crystal; symmetry; system; method; remark; result
monoclinic HfO2; -; titanium-tin pair (Ti_Hf–Sn_Hf), defect charge of 0; r²SCAN; such values missed their lab check; "defect-induced change in the 1s binding energy of one oxygen atom 3.1 Å from the center of the defect (initial-state model, relative to the perfect crystal) 0.19 eV; O 1s binding energy shift from the defect-free crystal in the initial-state approximation, for one atom 3.3 Å from the defect centre (lower value of 2 site types at this distance) 0.02 eV; O 1s BE(defective) − BE(pristine), initial state only, single atom, higher-valued of 2 kinds of site at 3.3 Å from the defect centre 0.24 eV; defect-induced change in the 1s binding energy of one oxygen atom 3.8 Å from the center of the defect (initial-state model, relative to the perfect crystal) -0.03 eV; defect-induced change in the 1s binding energy of one oxygen atom 4.0 Å from the center of the defect (initial-state model, relative to the perfect crystal) -0.26 eV"
ordered Hf0.5Zr0.5O2; Pc, no. 7; strontium-lanthanum pair (Sr_Hf–La_Zr), polar o-phase, (001) planes stacked Hf/Zr/Hf/Zr, q = -1; r²SCAN; such values missed their lab check; "defect-induced change in the 1s binding energy of one oxygen atom 3.1 Å from the center of the defect (initial-state model, relative to the perfect crystal) 2.76 eV; O 1s binding energy shift from the defect-free crystal in the initial-state approximation, for one atom 3.2 Å from the defect centre (lower value of 2 site types at this distance) -0.61 eV; O 1s BE(defective) − BE(pristine), initial state only, single atom, higher-valued of 2 kinds of site at 3.2 Å from the defect centre -0.06 eV; defect-induced change in the 1s binding energy of one oxygen atom 3.5 Å from the center of the defect (initial-state model, relative to the perfect crystal) -0.49 eV; defect-induced change in the 1s binding energy of one oxygen atom 3.6 Å from the center of the defect (initial-state model, relative to the perfect crystal) 0.01 eV; defect-induced change in the 1s binding energy of one oxygen atom 3.8 Å from the center of the defect (initial-state model, relative to the perfect crystal) -0.51 eV"
monoclinic ZrO2; P21/c; Cl on O's site next to La on Zr's site, charge +2, on the O site with 3 Zr at 2.05 to 2.16 Å; r²SCAN; such values missed their lab check; "defect-induced change in the 1s binding energy of one oxygen atom 4.3 Å from the center of the defect (initial-state model, relative to the perfect crystal) 0.56 eV; O 1s binding energy shift from the defect-free crystal in the initial-state approximation, for one atom 4.9 Å from the defect centre (lower value of 2 site types at this distance) 0.58 eV; O 1s BE(defective) − BE(pristine), initial state only, single atom, higher-valued of 2 kinds of site at 4.9 Å from the defect centre 0.79 eV"